Simulation summary

Crystal & System & Method & Remark & Quadrupole coupling C_Q of ¹⁷O [MHz] & Field-gradient asymmetry η \\
\hline
amorphous InGaO_x (In/Ga = 1/2) & O atom (neighbours Ga at 1.82 Å (which has 4 O), Ga at 1.83 Å (4 O), In at 2.55 Å (5 O); 2.4 Å from the defect) at interstitial H (charge -1; as H on metal; nearest metals Ga at 1.8 Å, In at 2.0 Å, In at 2.1 Å, Ga at 3.0 Å and Ga at 3.6 Å) & LAK on r2SCAN geometries & such values missed their lab check; a learned potential made the glass; usually not the lowest form at this charge & 5.91 & 0.49 \\
amorphous InZnO_x (In/Zn = 2/1) & O atom (neighbours Zn at 1.99 Å (which has 4 O), In at 2.09 Å (4 O), In at 2.18 Å (5 O), In at 2.30 Å (5 O); 2.65 Å from the defect) at an O vacancy holding one H (charge +1; as H on metal; the missing O was bonded to 4 In; nearest metals In at 1.9 Å, In at 2.4 Å, In at 2.4 Å, In at 2.8 Å and Zn at 3.5 Å) & LAK on r2SCAN geometries & such values missed their lab check; a learned potential made the glass & -2.03 & 0.62 \\